thortveitite-type cadmium pyroarsenate, carriers: holes; HSE06 with spin-orbit coupling where it matters, averaged at 300 K, over all directions; ⟨m_h*⟩ (HSE06) 1.54 mₑ
Cd2SrP2 [P-3m1]; HSE06 with spin-orbit coupling where it matters, averaged at 300 K, over all directions; ⟨m_h*⟩ (HSE06) 0.48 mₑ
AlMg2CuSe4 [Pmn21], carriers: holes; HSE06 with spin-orbit coupling where it matters, averaged at 300 K, over all directions; ⟨m_h*⟩ (HSE06) 1.73 mₑ
Cu2Al2TeS3 [C2]; HSE06 with spin-orbit coupling where it matters, averaged at 300 K, over all directions; ⟨m_h*⟩ (HSE06) 0.93 mₑ